compound & space group & system & method & remark & result \\
\hline
TiGe2O6 & C2 & -1% biaxial strain in the (010) plane & rigid-ion Morse (force field) & - & energy relative to the unstrained structure 0.352 meV per atom; ⟨σ$_∥$⟩ (tension positive) -0.319 GPa \\
NbScSe$_4$ & P$\bar{6}$m2 & ε$_{biax}$ = +2.4% in the (0001) plane & PBE+D3(BJ) & doubtful & energy relative to the unstrained structure 9.612 meV per atom \\
B2 ZnAg & - & [001], [110] shear strain component = +0.75% & PET-MAD-S 1.6 (machine-learned potential) & - & energy relative to the unstrained structure 0.180 meV per atom; shear stress 0.477 GPa \\
rock salt strontium oxide & Fm$\bar{3}$m & uniaxial strain ∥ [001]: +2% & rigid-ion Morse (force field) & - & energy relative to the unstrained structure 3.164 meV per atom; longitudinal stress in uniaxial tension (+) or compression (−) 2.858 GPa \\
ordered W$_{0.5}$Mo$_{0.5}$N & Imm2 & uniaxial strain ∥ [100]: +1% & PET-OMAD-S (machine-learned potential) & - & energy relative to the unstrained structure 1.070 meV per atom; longitudinal stress in uniaxial tension (+) or compression (−) 3.405 GPa \\
ordered Na$_{0.5}$Li$_{0.5}$NbO$_3$ & R3 & uniaxial strain ∥ [0001]: -2% & DFT (PBEsol) & - & energy relative to the unstrained structure 2.721 meV per atom; longitudinal stress in uniaxial tension (+) or compression (−) -3.573 GPa \\
HfWN2 & P-6 & +2.25% biaxial strain in the (0001) plane & PET-MAD-S 1.6 (machine-learned potential) & - & energy relative to the unstrained structure 20.14 meV per atom; ⟨σ$_∥$⟩ (tension positive) 12.25 GPa \\
hexagonal cadmium sulphide & - & ε$_{biax}$ = +1% in the (10$\bar{1}$0) plane & vdW-DF-cx & - & energy relative to the unstrained structure 1.117 meV per atom; ⟨σ$_∥$⟩ (tension positive) 0.728 GPa \\
α-quartz silica & P3$_1$21 & ε$_{biax}$ = -2% in the (0001) plane & Tersoff (force field) & - & energy relative to the unstrained structure 3.672 meV per atom; ⟨σ$_∥$⟩ (tension positive) -2.164 GPa \\
SnCSi$_2$O$_8$ & C2 & ε$_{biax}$ = -1.5% in the (001) plane & MACE-MPA-0 (machine-learned potential) & - & energy relative to the unstrained structure 0.895 meV per atom; ⟨σ$_∥$⟩ (tension positive) -0.767 GPa \\
NiKPS$_4$ & P4$_2$/mnm & (001) biaxial strain, ε$_∥$ = +3%, ε$_⊥$ = 0 & PET-OMat-S (machine-learned potential) & - & energy relative to the unstrained structure 9.567 meV per atom; ⟨σ$_∥$⟩ (tension positive) 1.724 GPa \\
ordered In$_{0.5}$Ga$_{0.5}$S$_{0.5}$Se$_{0.5}$ & P$\bar{6}$m2 & ε$_{biax}$ = +0.75% in the (0001) plane & PET-OMAD-S+D3(BJ) (machine-learned potential) & - & energy relative to the unstrained structure 0.843 meV per atom; ⟨σ$_∥$⟩ (tension positive) 0.753 GPa \\
ordered In$_{0.5}$Ga$_{0.5}$P$_{0.5}$As$_{0.5}$ & R3m & ε$_{biax}$ = -1.5% in the (0001) plane & GFN1-xTB (tight binding) & - & energy relative to the unstrained structure 4.055 meV per atom; ⟨σ$_∥$⟩ (tension positive) -1.812 GPa \\
monoclinic YLiO$_2$ & - & ε$_{biax}$ = -1.2% in the (001) plane & DFT (PBE) & - & energy relative to the unstrained structure 2.094 meV per atom; ⟨σ$_∥$⟩ (tension positive) -1.919 GPa \\
15R-ZnS & R3m & +0.5% uniaxial strain along [1-100] & SevenNet-0 (machine-learned potential) & - & energy relative to the unstrained structure 0.136 meV per atom; longitudinal stress in uniaxial tension (+) or compression (−) 0.429 GPa \\
ordered Ga$_{0.5}$Al$_{0.5}$Sb & R3m & uniaxial strain ∥ [0001]: -0.75% & DFT (PBEsol) & - & energy relative to the unstrained structure 0.494 meV per atom; longitudinal stress in uniaxial tension (+) or compression (−) -0.691 GPa \\